Mg3La4 intermetallic in Cmmm, no. 65, Cd_Mg defect, 1 in 12 by DFT (r2SCAN) → lattice constant a 6.157 Å, b 10.68 Å, c 6.778 Å, mean dopant–neighbour distance over the 4 closest atoms 3.067 Å, relative variation of the volume per atom -0.705 %
Cu5AgO2 in Cm by HSEsol (remark: doubtful: it includes the strain energy of another functional's geometry) → excess enthalpy over a mechanical mixture of P-31m Ag3O and P-31m Cu3O 40.51 meV/atom
LaAg5 intermetallic in F-43m, no. 216, Ag_La[0] defect, 24-atom cell, La-rich by BEEF-vdW (remark: doubtful: it includes the strain energy of another functional's geometry) → E_f 2.00 eV
YPt2Cu intermetallic in I4/mmm, no. 139, (100) face, 10.2 Å film by hybrid DFT (HSE06) → workfunction 3.64 eV
silver cadmium gallium selenide (AgCd2GaSe4) in I-42m, no. 121, (100) face, 15.0 Å film by HISS → E_vac − E_CBM 4.88 eV
calcium tin oxide (Ca2SnO4) in Pbam, no. 55, Nb_Sn defect, 1 in 4 by LAK (remark: doubtful: it includes the strain energy of another functional's geometry) → substitution energy E_sub -2.12 eV
CrIr7 in Fm-3m, Co substituting for Cr, 1 in 4 by DFT (r2SCAN) (remark: doubtful) → total spin moment ms of the cell 8.147 Bohr magnetons
Rb3OI in P6_3/mmc, no. 194 by DD-r2SCANH → calculated largest eigenvalue gap in the neighborhood of the Fermi level 3.565 eV, calculated energy separation between the highest filled and lowest empty states 3.565 eV
SnGe3STe2Se in P1, no. 1 by DFT (PBEsol) → Hill shear modulus 27.50 GPa, modulus of elasticity (Hill average) 68.56 GPa, ω_max(Γ) of the simulation cell 202.8 cm-1, polycrystalline Poisson's ratio ν (Hill average) 0.247, longitudinal sound speed in the polycrystalline material 3.718 km s⁻¹, polycrystalline transverse sound velocity 2.156 km s⁻¹
zirconium platinum germanide (Zr2PtGe2) in P4/mbm, no. 127, (100) face, 13.1 Å film by optB88-vdW (remark: doubtful: it includes the strain energy of another functional's geometry) → specific surface energy 1.56 J/m^2
Sr2MgAg intermetallic in Fm-3m, no. 225, La_Sr defect, 1 in 16 by hybrid DFT (HSE06) → electronic density of states near the Fermi level (within about 0.4 eV) 0.708 states/eV per atom
Ta3NbMo4 in P4/mmm, Zr substituting for Ta (site 3 of 3), 1 in 12 by r2SCAN+SOC → electronic density of states near the Fermi level (within about 0.4 eV) 0.758 states/eV per atom
lithium magnesium silicide (Li2MgSi) in F-43m, no. 216 by HISS → calculated largest eigenvalue gap in the neighborhood of the Fermi level 0.585 eV, calculated energy separation between the highest filled and lowest empty states 0.585 eV
BaRh2Zn2 intermetallic in I4/mmm, no. 139 by DFT (PBEsol) → electronic density of states near the Fermi level (within about 0.2 eV) 0.442 states/eV per atom
Ir5Sn7 intermetallic in I4mm, no. 107, Co_Ir defect (9-fold site), 1 in 15 by DFT (r2SCAN) → substitution energy E_sub 0.91 eV
AuCuIn4 intermetallic in P4/mmm, no. 123, Vac_Au[0] defect, 24-atom cell, from the pure elements by DFT (r2SCAN) → E_f 1.30 eV
Hf6FeNi intermetallic in I4/mmm, no. 139 by PET-OMat-S (machine-learned potential) → ΔEf -0.15 eV atom⁻¹
yttrium palladium arsenide (Y2PdAs2) in P6_3mc, no. 186, (10-10) face, 7.4 Å film by hybrid DFT (HSE06) → calculated energy gap 0.00 eV
TaMo intermetallic, film, in (001) orientation,, about 11 Å thick ({110} on the underlying cubic axes), with Nb for the outermost Ta by HLE17 → calculated energy gap 0.00 eV
W5MoIr5Cu intermetallic in Pm, no. 6 by HISS → electronic density of states near the Fermi level (within about 0.4 eV) 0.422 states/eV per atom
lithium zinc chloride (LiZnCl3) in Cmc2_1, no. 36, free-standing 2D crystal, 2 layers by r2SCAN+D3(BJ) → valence band maximum below the vacuum level 8.14 eV
rubidium sodium magnesium phosphide (RbNaMg2P2) in P4mm, no. 99, Ba_Rb defect, 1 in 8 by DFT (PBEsol) (remark: doubtful) → total spin moment ms of the cell 0.499 Bohr magnetons, maximum local spin moment 0.042 Bohr magnetons
Cu2Zn3 intermetallic in Fdd2, no. 43 by DFT (PBEsol) (remark: without LO-TO splitting) → highest-frequency Γ mode without LO–TO splitting 246 cm-1
tungsten molybdenum silicide (WMoSi2) in P4mm, no. 99, (110) face, 13.4 Å film by DFT (r2SCAN) → workfunction 4.49 eV
Al5P3AsSb in R3m, N substituting for As, 1 in 4 by DFT (PBEsol) → calculated energy separation between the highest filled and lowest empty states 0.000 eV
scandium selenide (Sc2Se3) in C2/c, no. 15, Vac_Se[0] defect (site 2 of 2), 30-atom cell, Se-rich by DFT (PBEsol) → E_f 3.37 eV
FeCo4Ni7 in P-1, (001) surface, 12.0 Å film by hybrid DFT (HSE06) → workfunction 4.34 eV
Hg2Zn2STe3 in Cm, no. 8, (010) face, 10.8 Å film by hybrid DFT (HSE06) → calculated energy gap 1.66 eV
purple plague (AuAl2), Mo_Au defect, 6.25% Mo by SCAN → electronic density of states near the Fermi level (within about 0.4 eV) 0.364 states/eV per atom
Na3Sr3Sb2Bi, film, in (10-10) orientation,, about 14 Å thick (on the ordered crystal's own axes), with Ca for the outermost Sr by DFT (r2SCAN) → valence band maximum below the vacuum level 3.33 eV
Al in P4132, (001) surface, 10.4 Å film by hybrid DFT (HSE06) (remark: doubtful: it includes the strain energy of another functional's geometry) → specific surface energy 0.93 J/m^2 [measured: Al (Fm-3m): mean surface energy 0.98 J/m² (solid-vapor surface)]
WC-type WN, Rh_W defect, 1 in 18 by r2SCAN+rVV10 → substitution energy E_sub -0.25 eV